Computed values

At the optB88-vdW//rev-vdW-DF2 level, an adlayer of MoCp on Mo/Si-terminated tetragonal MoSi2(110) (1.25 nm² cell) (remark: not checked against measurements; the surface itself rearranges) shows an average formation energy per adsorbate at a coverage of 3.2 nm⁻², relative to bulk Mo and gas-phase CH$_4$ and H$_2$ of 4.67 eV.

At the detailed balance with unit sticking on optB88-vdW//rev-vdW-DF2 level, SiH3Cl adsorbed on Si-terminated ZrSi2(021) (axes c < a < b) (remark: the same calculation in rev-vdW-DF2 missed its lab check on binding energies) shows a log₁₀ of the desorption rate coefficient in s⁻¹ at 200 °C of 10.8, a log₁₀ of the desorption rate coefficient in s⁻¹ at 300 °C of 11.6 and a log₁₀ of the desorption rate coefficient in s⁻¹ at 400 °C of 12.1.